Simulation summary

compound & space group & system & functional & r²SCAN adsorption energy of F [eV] \\
\hline
HfTi$_2$N$_3$ (01$\bar{1}$2) surface & P$\bar{3}$m1, #164 & slab: large & r2SCAN meta-GGA & -2.719 \\